Calculated properties

H interstitial in amorphous In-Ga-O (In:Ga = 1:5) (180-atom sample no. 1) was studied in HSE06 + transition-state theory with r2SCAN prefactors (remark: a learned potential made the glass; the activation energy is too high, to judge by measurements), where its log10 D0 (cm²/s), q = +1, 100–400 °C equals -1.5.
interstitial H in amorphous InGaZnO4 of low density (5.53 g/cm³) (168-atom sample no. 7) was studied in HSE06 + transition-state theory with r2SCAN prefactors (remark: a learned potential made the glass; the activation energy is too high, to judge by measurements), where its log10 D0 (cm²/s), q = +1, 100–400 °C equals -1.1.
H interstitial in amorphous In-Ga-O (In:Ga = 1:1) (180-atom sample no. 4) was studied in DD-PBE0 + transition-state theory with r2SCAN prefactors (remark: a learned potential made the glass; the activation energy is too high, to judge by measurements), where its log10 D0 (cm²/s), q = +1, 100–400 °C equals -1.4.
Within HSE06 (relaxed in HSE06) + transition-state theory with r2SCAN prefactors, H_i defect in amorphous In-Ga-Zn oxide, cation ratio In:Ga:Zn = 1:1:4 (156-atom sample no. 5) (remark: a learned potential made the glass; the activation energy is too high, to judge by measurements) is found to have a log10 D0 (cm²/s), q = +1, 100–400 °C of -0.3.